Task: estimate the r2SCAN result for tetragonal Pt5Co2Sn (I4/mmm, #139).
Answer: energy of formation -0.24 eV/atom

Task: estimate the PBEsol result for tetragonal BaCuTe2 (P4/nmm, #129) (biaxial ε∥ = +0.5%, (001) plane).
Answer: volume 29.6 Å³/atom

Q: What does MACE-MPA-0+D3(BJ) (machine-learned potential) give for triclinic Sb4O2S2TeSe (P-1, #2) (ordered P-1 structure with 67% unlike-atom pairs)?
A: The energy of formation is -0.69 eV/atom.

Task: estimate the HSEsol result for rhombohedral Mg2AlBiO6 (R3, #146) (biaxial ε∥ = +1.6%, (0001) plane).
Answer: theoretical smallest direct gap 3.158 eV